[DFT-PBEsol] rock-salt NaBr(001) slab, slab thickness = 15.1 Å (remark: doubtful: it includes the strain energy of another functional's geometry): surface energy σ = 0.15 J/m2; vs measured: surface energy 0.178 J/m² ((001) face, extrapolated to 0 K, cleavage or contact angle)
[DFT-PBE] FeAsCl(010) slab in #31, slab thickness = 17.2 Å (remark: doubtful: it includes the strain energy of another functional's geometry): surface energy σ = 1.55 J/m2
[PET-MAD-S 1.6 (machine-learned potential)] TiNbRu4Al2 in R-3m, (10-10) surface, 6.2 Å film: surface energy σ = 3.11 J/m2
[DFT-PBEsol] ordered Ga₀.₅Al₀.₅N(11-20) slab in #156, slab thickness = 4.7 Å: surface energy σ = 2.22 J/m2